Simulation summary

At the DFT (r2SCAN) level, the C_{i} defect in wurtzite AlN [#186] (net spin 1 μB at charge +1 and 2 μB at charge 0) (remark: the spin is unsure; such values missed their lab check) shows a 0 K emission peak width (FWHM) for capture of a CBM electron by the +1 charge state of 0.54 eV and a PL FWHM (0 K, hole capture, initial charge 0) of 0.62 eV.
According to DD-r2SCAN, the V_{Ga} defect in beta-Ga2O3 [#12] (on the Ga site with 4 O neighbours at a mean 1.84 Å, net spin 3 μB at charge +2 and 2 μB at charge +1) (remark: the same atoms are lower as another defect; the spin is unsure; such values missed their lab check) has a 0 K emission peak width (FWHM) for capture of a CBM electron by the +2 charge state of 0.64 eV.
According to HISS, interstitial Ir in α-quartz SiO2 [P3221] (net spin 2 μB at charge +1 and 1 μB at charge 0, in a metastable form at charge +1) (remark: such values missed their lab check) has a 0 K emission peak width (FWHM) for capture of a CBM electron by the +1 charge state of 0.51 eV and a PL FWHM (0 K, hole capture, initial charge 0) of 0.54 eV.
At the hybrid DFT (HSE06) level, the V_{Si} defect in beta-Si3N4 (net spin 1 μB at charge -3 and 0 μB at charge -4) (remark: an unsure charge correction; such values missed their lab check) shows a 0 K emission peak width (FWHM) for capture of a CBM electron by the -3 charge state of 0.62 eV and a PL FWHM (0 K, hole capture, initial charge -4) of 0.55 eV.
At the DD-r2SCAN level, Ge on Si's site next to a vacancy of Si in diamond cubic Si [Fd-3m] (net spin 0 μB at charge +2 and 1 μB at charge +1) (remark: such values missed their lab check) shows a 0 K emission peak width (FWHM) for capture of a CBM electron by the +2 charge state of 0.08 eV.
At the HISS level, the P_{O} defect in monoclinic HfO2 (on the O site with 3 Hf neighbours at a mean 2.08 Å, net spin 1 μB at charge 0 and 0 μB at charge -1) (remark: one charge is never the lowest (negative U); the host also self-traps holes; such values missed their lab check) shows a PL FWHM (0 K, hole capture, initial charge -1) of 0.51 eV.
According to DD-r2SCAN, the Ag_{Si} defect in 4H-SiC (on the hexagonal site of Si, net spin 1 μB at charge -2 and 0 μB at charge -3, in a metastable form at charge -3) (remark: such values missed their lab check) has a 0 K emission peak width (FWHM) for capture of a CBM electron by the -2 charge state of 0.36 eV and a PL FWHM (0 K, hole capture, initial charge -3) of 0.35 eV.
At the HISS level, Ga on Ge's site next to a vacancy of Ge in diamond-cubic Ge [Fd-3m] (net spin 0 μB at charge -1 and 1 μB at charge -2) (remark: the spin is unsure; such values missed their lab check) shows a 0 K emission peak width (FWHM) for capture of a CBM electron by the -1 charge state of 0.08 eV and a PL FWHM (0 K, hole capture, initial charge -2) of 0.05 eV.
According to hybrid DFT (HSE06), the V_{C}–Ge_{C} complex in C [#227] (net spin 1 μB at charge +1 and 2 μB at charge 0) (remark: such values missed their lab check) has a 0 K emission peak width (FWHM) for capture of a CBM electron by the +1 charge state of 0.21 eV and a PL FWHM (0 K, hole capture, initial charge 0) of 0.20 eV.
At the DD-r2SCAN level, the V_{Si}–Ga_{Si} complex in zincblende SiGe (an ordered alloy, net spin 0 μB at charge +1 and 1 μB at charge 0) (remark: the same atoms are lower as another defect; such values missed their lab check) shows a 0 K emission peak width (FWHM) for capture of a CBM electron by the +1 charge state of 0.04 eV.
At the DFT (r2SCAN) level, the Ru_{Ga} defect in hexagonal GaN (net spin 0 μB at charge +1 and 1 μB at charge 0) (remark: such values missed their lab check) shows a PL FWHM (0 K, hole capture, initial charge 0) of 0.41 eV.
According to hybrid DFT (HSE06), the Rh_{i} defect in sapphire (Al2O3) (net spin 1 μB at charge +2 and 2 μB at charge +1) (remark: such values missed their lab check) has a 0 K emission peak width (FWHM) for capture of a CBM electron by the +2 charge state of 0.88 eV.
At the HISS level, a vacancy of Zr in monoclinic ZrO2 [P21/c] (net spin 1 μB at charge -3 and 0 μB at charge -4) (remark: one charge is never the lowest (negative U); such values missed their lab check) shows a 0 K emission peak width (FWHM) for capture of a CBM electron by the -3 charge state of 0.67 eV.